Computed values

Crystal; Case; Functional; Result
the reaction cyclo[C(CH(CH2)2)CHCC(CH3)(O)CHCH]* → cyclo[C(CH(CH2)2)CCHC(CH3)(O)CCH]* + H* on Ru(10-15); -; harmonic transition-state theory on RPBE//rev-vdW-DF2; "log10 k_fwd (s⁻¹) at 200 °C 6.2; log10 k_fwd (s⁻¹) at 300 °C 7.5; log10 k_fwd (s⁻¹) at 400 °C 8.4; log10 kb (s⁻¹ per site, unit coverages) at 300 °C 6.4"
reaction Mo(PhEt)2* → Mo(cyclo[C(CHCH3)CHCHCHCHCH])(PhEt)* + H* on Mo(321); PhEt: ethylbenzene; harmonic transition-state theory on RPBE//rev-vdW-DF2; "log10 k_fwd (s⁻¹) at 200 °C 5.7; log10 k_fwd (s⁻¹) at 300 °C 6.8; log10 k_fwd (s⁻¹) at 400 °C 7.7; log10 of the reaction probability per gas-surface collision at 300 °C 0.0"